Computed values

[r2SCAN+rVV10] pristine W(110), reaction Mo(cht)(CO)3 → C10H7MoO3* + H* (by C-H scission; Mo(cht)(CO)3 = tricarbonyl(cycloheptatriene)molybdenum) at a full inhibitor layer of acetylacetone (enol) (bound by Hacac → C5H7O2* + ½ H2; 2.7 per nm²), less one molecule per cell,, 1.48 nm² cell: partial charge of the reacting W atom at the transition state from Bader analysis = 0.31 e, partial charge of the reacting C atom at the transition state from Bader analysis = -0.40 e, partial charge of the reacting H atom at the transition state from Bader analysis = -0.11 e